silver bismuth scandium selenide (Ag3Bi2ScSe6) [P-3m1] | r²SCAN | formation energy: -0.62 eV/atom